Calculated properties

With MACE-MPA-0+D3(BJ) (machine-learned potential), we obtain for TiSi3O8 (R3m) an E_f of -2.94 eV/atom.
Calculations on InGaO3 (No. 8) with MACE-MPA-0+D3(BJ) (machine-learned potential) yield an E_f of -1.86 eV/atom.